We ran r²SCAN+rVV10 on cubic TaN(100)/CaCN₂(11-20) (remark: this method failed a lab check: work of separation) and found that its interface separation energy is 1.07 J m-2. We ran r²SCAN+rVV10 on In(110)/CaTe(100) (remark: this method failed a lab check: work of separation) and found that its interface separation energy is 0.447 J m-2.